Computed values

gas-phase dissociation Ru(C6H6)(chd)⁺ → Ru(C6H6) + chd⁺, chd: 1,3-cyclohexadiene by ωB97M-V//ωB97X-D3(BJ) (remark: not checked against measurements; the double hybrid and the other functionals disagree) → 0 K dissociation energy 5.15 eV
iPrOH adsorbed on TiN(111), with a full layer of O in the places of the next N, associative (non-dissociative) adsorption at 1.08 nm⁻² by rev-vdW-DF2 (remark: an idealized termination; a bond of the surface opens) → minimum O-Ti distance between adsorbate O and surface Ti 2.06 Å
a-InGaZnO (In:Ga:Zn = 5:1:6), In atom (with a share of the trapped electrons; neighbours O at 2.10, 2.12 and 2.15 Å; nearest metal Zn at 2.91 Å; 3.0 Å from the defect) at interstitial H (charge -1; as a hydroxyl; nearest metals In at 2.5 Å, In at 2.6 Å, Zn at 2.6 Å, Zn at 2.7 Å and In at 2.9 Å) by r2SCAN ΔSCF (remark: not checked against measurements; a learned potential made the glass; it may ionize in a larger cell; metals trap two of the electrons, and in HSE06 such forms are almost never as stable as charge +1; includes a lasting rearrangement of the glass; without the cell's charged background, about 0.2 eV higher per unit of positive charge) → core-electron binding energy shift ΔCEBE of In 3d from the In mean in the defect-free film -0.33 eV
clean Ru(0001) surface, tricarbonyl(trimethylenemethane)ruthenium adsorbed on a full inhibitor layer of pivalic acid (bound by tBuCOOH → C5H9O2* + ½ H2; 3.8 per nm²), less one molecule per cell,, slab cell with a surface area of 1.57 nm² by r2SCAN+rVV10 (remark: not checked against measurements; it binds more strongly between the inhibitors) → adsorption energy of the intact molecule, negative when bound -0.56 eV
the aqueous cleavage of the Si-N bond of Si(NH2)3-N(SiH3)2 (a cluster model of silicon nitride) by F⁻, 3 further explicit waters, etchant at 1 mol/L, associative path by ωB97M-V/SMD//B3LYP-D4 (remark: this method missed its lab check; ωB97M-V's Si-N barriers are far below those from measured etch rates) → activation free energy at 25 °C (largest rise from the reactants or any earlier minimum) 85.8 kJ mol⁻¹, log10 of the pseudo-first-order Eyring rate constant per bond in s⁻¹ at 25 °C and 1 mol/L etchant -2.2, log10 k_Eyring (second order, per bond, k in L mol⁻¹ s⁻¹, dilute limit, 25 °C) -2.2
the aqueous cleavage of the Ge-Ge bond of Ge(GeH3)(OH)2-GeH3 (a cluster model of germanium) by water (helped by HF), 3 further explicit waters, etchant at 1 mol/L, direct path with no adduct by ωB97M-V/SMD//B3LYP-D4 (remark: this method missed its lab check; ωB97M-V's barriers for Ge and SiGe are far above those from measured etch rates) → gas-phase electronic contribution to ΔG‡ at 25 °C 113.9 kJ mol⁻¹, implicit solvation term in ΔG‡ (25 °C) -25.9 kJ mol⁻¹, ΔZPE term of the free-energy barrier ΔG‡ at 25 °C -1.4 kJ mol⁻¹, thermal enthalpy component of the free energy barrier at 25 °C -6.1 kJ mol⁻¹, ΔG‡ − ΔH‡ at 25 °C (entropic term, −TΔS‡) 67.1 kJ mol⁻¹
TiSi(210) slab with one O atom substituted at the Ti site 3.1 Å below its Si/Ti-terminated surface, axes b < c < a, O relaxes off the site by RPBE on rescaled rev-vdW-DF2 geometries (remark: the same calculation in rev-vdW-DF2 missed its lab check on pure metals) → E_sub (O from H₂O(g) − H₂(g), Ti to Ti(s)) 2.87 eV, energy of the impurity at this site relative to the same kind of site 5.1 Å deep (negative means more stable here) -0.79 eV
O1 Zn1, oxygen divacancy, net magnetization 1 μB (q = +3), 0 μB (q = +2) by DD-r2SCAN (remark: one charge is never the lowest (negative U); the pair isn't bound at some charges; such values missed their lab check) → emission linewidth at 0 K for electron capture by the +3 charge state 0.35 eV